{"compound": "InGaZnO4", "space_group": "P2/m, no. 10", "system": "substitutional Ir impurity at the Ga site, Ga and Zn ordered in rows, charge +1, spin 1/2, about Cs symmetry, nucleus: Ga with 5 O at 1.85 to 2.20 Å, 3.43 Å from the atom with the most spin, mean of 2 alike", "method": "HSE06", "remark": "the isotropic part lacks core polarization", "smallest-magnitude principal value of the ⁶⁹Ga hyperfine tensor [MHz]": 87.0, "intermediate-magnitude principal value of the ⁶⁹Ga hyperfine tensor [MHz]": 87.8, "⁶⁹Ga principal hyperfine coupling constant (largest in magnitude) [MHz]": 106}
{"compound": "a-SiO2 slab with 4.1 surface OH per nm²", "system": "RuO4 adsorbed on a full inhibitor layer of (dimethylamino)trimethylsilane (bound by SiMe3(NMe2) + H* → SiC3H9* + C2H7N; 2.8 per nm²), less one molecule per cell,, 1.45 nm² cell, gas at 10 Pa", "method": "transition-state theory on rev-vdW-DF2//r2SCAN+rVV10", "remark": "not checked against measurements; one patch of a glass that a learned potential made; the slab has a lower form; with estimated vibrations", "log10 of the equilibrium fractional coverage by the intact molecule at 250 °C, ignoring reactions": -8.7}
{"compound": "gaseous SbCl2(NHMe)", "system": "name: dichloro(methylamido)antimony", "method": "PBE0-D3(BJ)//ωB97X-D3(BJ)", "remark": "not checked against measurements; the ion is at best metastable", "first adiabatic ionization energy [eV]": 8.52}
{"compound": "gas-phase reaction S(OtBu)2 → S(OH)(OtBu) + Me2C=CH2", "method": "ωB97M(2)//PBE0-D3(BJ)", "remark": "not checked against measurements", "single-step enthalpy barrier at 298 K [kJ mol⁻¹]": 221.0}